Computed values

With DFT (r2SCAN), we obtain for a (331) slab of Hf2MnIr (space group #225) (without spin polarization) a WF of 4.0 eV.
With DFT (r2SCAN), we obtain for the (120) surface of Nb3Al (space group P42/n) a WF of 4.3 eV.
With DFT (r2SCAN), we obtain for the (103) surface of Hf2SnO2 (space group I4/mmm) a WF of 3.9 eV.
Calculations on a (10-11) slab of YAlB4 (space group #191) with DFT (r2SCAN) yield a WF of 3.4 eV.
Calculations on a (01-12) slab of BaSnGe (space group #164) with DFT (r2SCAN) yield a WF of 3.5 eV.
Calculations on the (100) surface of Mn2FeBe (space group Imm2) with DFT (r2SCAN) yield a WF of 4.0 eV.
With DFT (r2SCAN), we obtain for the (211) surface of Ti5VNi4 (space group P4/m) a WF of 4.1 eV.
Calculations on a (110) slab of GeTe (space group #63) with r²SCAN+rVV10 yield a WF of 4.2 eV. Experiment gives GeTe (R3m) a work function of 4.8 eV (2e+20 carriers per cm³, p-type, from Al-Al2O3-GeTe junction, tunnelling).
Calculations on a (100) slab of skutterudite CoAs3 (without spin polarization) with DFT (r2SCAN) yield a WF of 5.0 eV.
With DFT (r2SCAN), we obtain for a (001) slab of NbV2Ga (space group #131) a WF of 3.8 eV.
With DFT (r2SCAN), we obtain for the (001) surface of Cr2CoP3 (space group Pnma) a WF of 5.2 eV.
Calculations on a (211) slab of KBaNb2O6 (space group #225) with DFT (r2SCAN) yield a WF of 3.1 eV.
Calculations on a (210) slab of Mn2NbSn (space group #225) with DFT (r2SCAN) yield a WF of 4.0 eV.
With DFT (r2SCAN), we obtain for a (211) slab of L12 HfPt3 a WF of 4.8 eV.
Calculations on a (101) slab of Hf10MnSb5 (space group #97) with DFT (r2SCAN) yield a WF of 3.6 eV.
Calculations on a (118) slab of Mn2TiSi (space group #139) with DFT (r2SCAN) yield a WF of 4.4 eV.